DFT results

[r²SCAN with half a core hole] amorphous InGaZnO4 (a-InGaZnO4), O atom (neighbours Ga at 1.94 Å (which has 5 O), In at 2.28 Å (6 O), In at 2.33 Å (5 O), Zn at 2.34 Å (5 O), In at 2.43 Å (6 O)), quenched sample no. 6, free of defects, convolved with a 1 eV broadening function, energies calibrated on the observed peak of ZnO (remark: such values missed their lab check; a learned potential made the glass): O K-edge XANES onset energy at σ = 0.25 Mb = 531.65 eV, E_centroid (O K-edge XAS, 528–548 eV) = 538.23 eV, O K-edge XAS peak position (1st of 3 peaks) = 533.4 eV, E_peak (O K-edge XAS, 2nd of 3 peaks) = 534.9 eV, O K-edge absorption peak energy (3rd of 3 peaks) = 537.8 eV
[HSE06-D3(BJ)//r²SCAN+rVV10] amorphous SiO2 with 4.1 OH per nm², reaction O-[C8H11O2Si]* + HfCl4 → O-HfCl3* + [C8H11O2Si]Cl at a full inhibitor layer of trimethoxy(phenyl)silane (bound by SiPh(OMe)3 + H* → SiC8H11O2* + CH4O; 2.1 per nm²), 1.45 nm² cell (remark: not checked against measurements; one patch of a glass that a learned potential made; the slab has a lower form): TS energy relative to separated reactants = 1.20 eV, activation barrier from the adsorbed state = 2.60 eV, energy of the adsorbed products relative to the separated reactants = 0.12 eV, reaction energy to the fully separated products, referenced to the separated reactants = 0.80 eV
[r2SCAN] Si (elemental silicon) (Fd-3m), ordered alloy with Ti on 1 of 16 Si sites, Si15Ti (F-43m), uncharged cell, pure shear stress on (111) along [11-2], other stresses zero: strain energy at 19.2% shear strain = 89.0 meV/atom, strain energy at 20.1% shear strain = 96.1 meV/atom, strain energy at 20.6% shear strain = 99.7 meV/atom